Simulation summary

formula	space group	theory	formation energy [eV/atom]
intermetallic CaMn3Pt2	P6/mmm	DFT-r2SCAN	-0.58
Tl2SrAs2O7	R-3m	DFT-r2SCAN	-1.62
WSb2Se5	R3m	r2SCAN+rVV10	-0.11
PrH3 (praseodymium trihydride)	Pmmn	DFT-r2SCAN	-0.61